DFT results

DFT-HSE06 predicts that Ca_Sn× in Ca-Ni-Sn compound Ca₃Ni₄Sn₄ (space group I4̄3m) (33-atom cell, from the pure elements) (remark: doubtful: it includes the strain energy of another functional's geometry) has an E_f of 1.4 eV.

DFT-HSE06 gives V_Cd× (site 2 of 5) in Cd₅ZnS₄Se₂ (space group Cm) (24-atom cell, from the pure elements) (remark: doubtful: it includes the strain energy of another functional's geometry) an E_f of 4.4 eV.

DFT (LDA) gives V_Si× (next to 2 C) in Si₂C (space group I4̄m2) (54-atom cell, Si-rich) (remark: doubtful: it includes the strain energy of another functional's geometry) an E_f of 0.4 eV.

DFT-PBEsol gives Bᵢ× in Zr₆BI₁₂ (space group R3̄) (38-atom cell, from the pure elements) an E_f of 1.5 eV.

DFT-HSE06 predicts that V_Mg× (site 3 of 3) in Mg-Pd-Cu compound Mg₃PdCu (space group Cmcm) (30-atom cell, from the pure elements) (remark: doubtful: it includes the strain energy of another functional's geometry) has an E_f of 1.5 eV.

r2SCAN+rVV10 predicts that V_Fe× (site 2 of 2) in Mn-Fe-Ga compound MnFe₆Ga (space group P6̄m2) (24-atom cell, from the pure elements) (remark: doubtful: it includes the strain energy of another functional's geometry) has an E_f of 1.2 eV.

DFT-PBEsol predicts that V_Al× in Ti-Al compound TiAl₂ (space group I4/mmm) (27-atom cell, Ti-rich) has an E_f of 1.2 eV.

DFT-r2SCAN predicts that Scᵢ× in Mg-Sc-Zn compound MgScZn₃ (space group P2₁/m) (40-atom cell, from the pure elements) has an E_f of 1.6 eV.

PET-OMat-S (machine-learned potential) predicts that Pt_Si× (5-fold site) in barium platinum silicide (BaPtSi₃) (space group I4mm) (25-atom cell, from the pure elements) has an E_f of -0.9 eV.

DFT-r2SCAN gives a neutral O vacancy (next to 2 Ga and 1 Ta) in GaTaO4 (space group I41md) (48-atom cell, from the pure elements) (remark: doubtful: the cell isn't fully relaxed) an E_f of 5.5 eV.

DFT-r2SCAN predicts that V_Rh× (7-fold site) in La-Rh-Au compound La₃Rh₇Au₂ (space group C2/m) (36-atom cell, from the pure elements) has an E_f of 1.4 eV.

DFT-PBEsol gives a neutral Se vacancy in FeTeSe (space group P2/m) (24-atom cell, from the pure elements) (remark: doubtful: the cell isn't fully relaxed) an E_f of 3.1 eV.

MACE-MPA-0 (machine-learned potential) gives a neutral Ta vacancy in Ta3W2Mo3 (space group R-3m) (32-atom cell, from the pure elements) an E_f of 4.4 eV.

BLYP+D3(BJ) predicts that V_Ag× (site 3 of 3) in silver tin selenide (Ag₂SnSe₃) (space group Fdd2) (24-atom cell, from the pure elements) (remark: doubtful: it includes the strain energy of another functional's geometry) has an E_f of 0.0 eV.

r2SCAN+SOC gives Scᵢ× in Sc-Au-Ga compound Sc₄AuGa₃ (space group Pmm2) (32-atom cell, from the pure elements) (remark: doubtful: it includes the strain energy of another functional's geometry) an E_f of 3.1 eV.

DFT-PBEsol gives V_Co× in scandium iridium cobalt boride (ScIrCoB₂) (space group I4̄m2) (25-atom cell, from the pure elements) an E_f of 2.3 eV.

DFT-r2SCAN gives V_Te× in copper mercury gallium telluride (CuHg₂GaTe₄) (space group I4̄) (32-atom cell, from the pure elements) (remark: doubtful) an E_f of 1.8 eV.

PET-MAD-S 1.6 (machine-learned potential) predicts that Bᵢ× in Nb-Pd-Cu compound NbPdCu₄ (space group F4̄3m) (24-atom cell, from the pure elements) has an E_f of 1.9 eV.

DFT (LDA) predicts that V_Ga× (next to 3 As and 1 P) in Ga₃Al₃PAs₅ (space group Pmm2) (24-atom cell, from the pure elements) (remark: doubtful) has an E_f of 3.7 eV.

DFT-r2SCAN gives a neutral Al interstitial in La2AgAl7 (space group P-4m2) (30-atom cell, from the pure elements) an E_f of 2.8 eV.

DFT-PBEsol gives V_Al× (site 3 of 3) in Ti-Rh-Al compound TiRh₆Al₅ (space group Cmmm) (36-atom cell, from the pure elements) an E_f of 2.1 eV.

PET-OMat-S (machine-learned potential) predicts that V_N× (site 6 of 6) in scandium aluminum nitride (ScAlN₂) (space group Pmm2) (48-atom cell, from the pure elements) has an E_f of 3.9 eV.

SevenNet-0 (machine-learned potential) predicts that V_N× (site 7 of 7) in Ga₄Al₄N₇P (space group Cm) (32-atom cell, from the pure elements) has an E_f of 5.3 eV.

DFT-r2SCAN gives V_In× in Mn-Au-In compound MnAu₅In (space group P4/mmm) (28-atom cell, from the pure elements) an E_f of 1.6 eV.

DFT-r2SCAN predicts that V_Pt× (site 1 of 3) in Ba-Pt-Ga compound Ba₂Pt₅Ga₄ (space group Fmmm) (33-atom cell, from the pure elements) has an E_f of 2.0 eV.

PET-OMat-S (machine-learned potential) gives Co_Ga× in Mn-Co-Ga compound Mn₂Co₃Ga (space group P3̄m1) (36-atom cell, from the pure elements) an E_f of 1.2 eV.

DFT-PBEsol predicts that a neutral Pt-on-Co antisite in CoPtNi6 (space group P4/mmm) (32-atom cell, from the pure elements) has an E_f of -0.2 eV.

SevenNet-l3i5 (machine-learned potential) gives V_Ga× in Mn-Co-Ga compound MnCoGa₂ (space group P4/mmm) (32-atom cell, from the pure elements) an E_f of 1.7 eV.

DFT-HSE06 predicts that Pt_Cu× (site 4 of 4) in Pt-Au-Cu compound Pt₂AuCu₉ (space group P4/mmm) (48-atom cell, from the pure elements) (remark: doubtful: it includes the strain energy of another functional's geometry) has an E_f of 0.2 eV.

r2SCAN+rVV10 gives W_Rh× (next to 12 Rh) in W-Rh compound WRh₇ (space group Fm3̄m) (32-atom cell, Rh-rich) (remark: doubtful: it includes the strain energy of another functional's geometry) an E_f of -0.3 eV.

PET-OMat-S+D3(BJ) (machine-learned potential) gives a neutral S vacancy (site 1 of 3) in TiPt2S3Se3 (space group Cm) (27-atom cell, from the pure elements) an E_f of 1.7 eV.

DFT-PBEsol gives Va_Mo× in vanadium molybdenum fluoride (VMoF₆) (space group R3̄) (32-atom cell, from the pure elements) (remark: doubtful: two programs disagree under PBEsol) an E_f of 0.4 eV.